With RPBE//r2SCAN+rVV10, we obtain for hydroxylated monoclinic HfO$_2$($\bar{1}$11), with 2.3 terminal OH and 2.3 bridging OH per nm², after replacing 3.1 OH per nm² by F (surface unit cell of 1.31 nm²) a shift of the vacuum level from the unmodified surface (against the potential deep in the slab) of 0.55 eV.
Calculations on HF-covered AlN(10$\bar{1}$0) (1.1 HF/nm², initially bare) (surface unit cell of 0.93 nm²) with rev-vdW-DF2//r2SCAN+rVV10 yield a shift of the vacuum level from the unmodified surface (against the potential deep in the slab) of 0.43 eV.
With HSE06//r2SCAN+rVV10, we obtain for Si0.5Ge0.5(100), with OH on each dimer's Si and H on its Ge, on alternate sides of the row, after replacing 1.6 OH per nm² by Cl (surface unit cell of 1.23 nm²) (remark: one random arrangement of the alloy; r2SCAN+rVV10 missed its lab check on level shifts) a shift of the vacuum level from the unmodified surface (against the potential deep in the slab) of 0.41 eV.
With RPBE//r2SCAN+rVV10, we obtain for NH$_2$/NH-terminated β-Si$_3$N$_4$(0001) (6.0/6.0 per nm²) after swapping 0.7 NH$_2$ per nm² for F (surface unit cell of 1.50 nm²) a shift of the vacuum level from the unmodified surface (against the potential deep in the slab) of 0.17 eV.
With r2SCAN+rVV10, we obtain for Si(111):H (one H per top Si atom) after 7.8 nm⁻² of the H is displaced by Cl (surface unit cell of 1.15 nm²) (remark: this method missed its lab check on level shifts) a shift of the vacuum level from the unmodified surface (against the potential deep in the slab) of 1.10 eV.
Calculations on hydroxylated anatase TiO2(001), with 4.7 terminal OH per nm², after adsorbing 6.2 HF per nm² (1.28 nm² cell) with RPBE//r2SCAN+rVV10 (remark: a rebuilt layer, which a real surface needn't reach) yield a shift of the vacuum level from the unmodified surface (against the potential deep in the slab) of -0.43 eV.
With r2SCAN+rVV10, we obtain for hydroxylated wurtzite ZnO(0001) (5.6 bridging OH/nm²) with 0.9 OH/nm² exchanged for Cl (surface unit cell of 1.08 nm²) (remark: a rebuilt layer, which a real surface needn't reach; the polar slab has an unscreened field) a shift of the vacuum level from the unmodified surface (against the potential deep in the slab) of 0.74 eV.
With RPBE//r2SCAN+rVV10, we obtain for initially bare monoclinic ZrO2(-111), after replacing 3.0 O per nm² by S (1.33 nm² cell) a shift of the vacuum level from the unmodified surface (against the potential deep in the slab) of 0.92 eV.
With r2SCAN+rVV10, we obtain for originally adsorbate-free amorphous Al$_2$O$_3$ following an uptake of 7.2 HCl per nm² (surface unit cell of 1.11 nm²) (remark: a rebuilt layer, which a real surface needn't reach; one patch of a glass that a learned potential made) a shift of the vacuum level from the unmodified surface (against the potential deep in the slab) of 2.02 eV.
Calculations on Ge(100) slab with F surface coverage of 15.6 atoms per square nanometre, built from the bare p(2×2) surface with buckled dimers (surface unit cell of 1.28 nm²) with HSE06//r2SCAN+rVV10 (remark: a rebuilt layer, which a real surface needn't reach; r2SCAN+rVV10 missed its lab check on level shifts) yield a shift of the vacuum level from the unmodified surface (against the potential deep in the slab) of 2.80 eV.
Calculations on initially clean, siloxane-capped alpha-quartz SiO$_2$(0001) after adsorption of 4.9 × 10¹⁴ HBr molecules/cm² (surface unit cell of 1.44 nm²) with RPBE//r2SCAN+rVV10 (remark: a rebuilt layer, which a real surface needn't reach) yield a shift of the vacuum level from the unmodified surface (against the potential deep in the slab) of -0.66 eV.
With HSE06//r2SCAN+rVV10, we obtain for reconstructed bare β-Ga$_2$O$_3$(010) after substitution of Br for O (0.7 O sites per nm², 2 Br per site) (surface unit cell of 1.37 nm²) (remark: a rebuilt layer, which a real surface needn't reach) a shift of the vacuum level from the unmodified surface (against the potential deep in the slab) of -0.88 eV.